{"formula": "P-3m1 MgCl2(0001) on Pnnm RuAs2(010), fit 2", "xc": "r2SCAN+rVV10", "work of separation [J/m²]": 0.224, "shortest distance across [Å]": 3.58, "interface dipole [eV]": -0.159}
{"formula": "film of defect chalcopyrite ZnAl2Se4(100) on SiO2(001) [I-42d]", "xc": "r2SCAN+rVV10 with HSE06 band edges", "valence offset (film less substrate) [eV]": 2.35, "conduction offset (film less substrate) [eV]": -2.25}
{"formula": "perovskite GdScO3(110)/hexagonal ZnO(10-10) interface", "xc": "r2SCAN+rVV10", "work of separation [J/m²]": 1.65, "shortest distance across [Å]": 1.96, "interface dipole [eV]": -0.787}
{"formula": "cubic ZnFe2O4(100)/tetragonal Cu2CdSiTe4(001) interface", "xc": "r2SCAN+rVV10", "work of separation [J/m²]": 1.07, "shortest distance across [Å]": 1.85, "interface dipole [eV]": 1.36}